First-principles data

With PBEsol on HSE06 geometries, we obtain for a Zn–F defect pair (ZnIn–FO) in bixbyite In2O3 (Ia-3) (charge +1, spin 1/2, on the In site with 6 O at a mean 2.19 Å, about C1 symmetry, nucleus: In with 6 O at 2.12 to 2.39 Å, 4.78 Å from the atom with the most spin) a NQCC of ¹¹⁵In of -106 MHz and a net spin within the atom's Voronoi cell of -0.001 electrons.